{"compound": "amorphous SiOCN with 11% H (modelled as Si40O40N18C10H14)", "system": "reaction Si-C + HBr → Si-Br + H-C of one molecule with one Si-C bond, mean over 3 typical bonds", "method": "rev-vdW-DF2 on r²SCAN+rVV10 geometries", "remark": "the same calculation in r2SCAN+rVV10 missed its lab check on reaction energies; the glass is a bond-switching model; many such bonds gave no path", "reaction energy (from the free gas and the empty glass, negative if favourable) [eV]": 0.64}
{"compound": "grain-boundary diffusion of Ti along the (11-23)[1-100] symmetric tilt boundary of hcp Ru", "method": "r2SCAN", "remark": "this method missed its lab check; may depend on the cell's width", "activation energy including any defect formation (along [11-2-2]) [eV]": 2.70, "activation energy in the easiest direction minus the bulk's [eV]": -2.40, "activation energy in the easiest direction minus the bulk's, plus the segregation energy [eV]": -3.22}
{"compound": "C", "space_group": "Fd-3m", "system": "Sn on C's site next to a vacancy of C, charge -1, spin 1/2, about C2h symmetry, nucleus: C with 4 C at 1.52 to 1.55 Å, 2.41 Å from the atom with the most spin, mean of 4 alike", "method": "PBEsol on HSE06 geometries", "remark": "not a gapped ground state in this method", "isotropic ¹³C hyperfine coupling a [MHz]": 5.40, "axial ¹³C hyperfine coupling b (A∥ = a + 2b) [MHz]": 1.33, "net spin on the atom (in its Voronoi cell) [electrons]": 0.009}
{"compound": "Si(100)-(2×1) slab with one NH2 at the same end of every dimer in a row and one H at the opposite end", "system": "surface Si atom (bonded to H and 2 Si, and to F of the adsorbate; 1.6 Å below the adsorbate-free surface's top heavy atom) beside reacted XeF2 (split into Xe (with no bond to the surface) and 2 × F (on Si)), coverage 0.85 × 10¹⁴ cm⁻²", "method": "r²SCAN ΔSCF on r²SCAN+rVV10 geometries", "remark": "its lab check passed, but had no case like this; other products may be lower", "core-level Si 2p3/2 binding energy (from the vacuum level of the adsorbate-free surface, calibrated to one measured line) [eV]": 104.69, "core-level Si 2p3/2 binding-energy shift (relative to the substrate's own line) [eV]": 1.44, "initial-state part of the Si 2p3/2 shift (relative to the substrate's own line) [eV]": 0.81, "final-state (screening) part of the Si 2p3/2 shift (relative to the substrate's own line) [eV]": 0.63}
{"compound": "a-In–Ga–Zn–O with cation ratio In:Ga:Zn = 2:1:3", "system": "In atom (bonded to 5 O; 3.96 Å from the defect) at interstitial H (charge -1; as H on metal; nearest metals Zn at 1.7 Å, In at 1.8 Å, Zn at 2.7 Å, Zn at 2.8 Å and Zn at 3.0 Å)", "method": "HSE06 on r²SCAN geometries", "remark": "such values missed their lab check, which had only other elements; a learned potential made the glass; usually not the lowest form at this charge; includes a lasting rearrangement of the glass", "quadrupole coupling C_Q of ¹¹⁵In [MHz]": 55}
{"compound": "elementary step HCOOH* → HCOO* + H* on EtCp-covered Rh(111) (1.9 EtCp nm⁻²)", "system": "A = 1.57 nm²", "method": "harmonic transition-state theory on RPBE//rev-vdW-DF2", "log10 of the backward rate constant in s⁻¹ (300 °C, per site at unit coverages)": 5.7}
{"compound": "the third transition state in the aqueous cleavage of the Si-Si bond of SiH2F-SiH3 (a cluster model of silicon) by water (helped by NH3)", "system": "3 further explicit waters, etchant at 1 mol/L, associative path; at this point: H transfer", "method": "ωB97M-V/SMD//B3LYP-D4", "intrinsic atomic orbital charge on the central Si [e]": 1.42, "intrinsic atomic orbital charge on the leaving Si [e]": -0.11}
{"compound": "the intermediate in the aqueous cleavage of the Si-F bond of Si(OH)3-F by OH⁻", "system": "6 further explicit waters, etchant at 1 mol/L, associative path; at this point: adduct", "method": "ωB97M-V/SMD//B3LYP-D4", "Si-F Wiberg bond order (bond to the leaving group)": 0.48, "intrinsic atomic orbital charge on the central Si [e]": 1.90, "intrinsic atomic orbital charge on the leaving F [e]": -0.67}